Q: What does HSE06+BSE give for CsScGeBr6 (No. 149) (pressure: 1 GPa)?
A: The binding energy of the lowest zero-momentum exciton is 1.129 eV, the lowest bright exciton energy is 2.664 eV and the BSE refractive index at 589 nm is 2.277.